Computed values

[rev-vdW-DF2] triclinic Na₂MgH₄S₂O₈ in No. 2, phosphorus substituting for oxygen (PO) (site 4 of 4), 1 of 16 replaced: net spin magnetization integrated over the cell = 1.001 μ_B, maximum spin magnetic moment on a single atom = 0.332 μ_B
[SCAN+rVV10] monoclinic SiWO₅ in No. 15, antimony substituting for silicon (SbSi), 1 of 4 replaced: net spin magnetization integrated over the cell = 0.999 μ_B, maximum spin magnetic moment on a single atom = 0.183 μ_B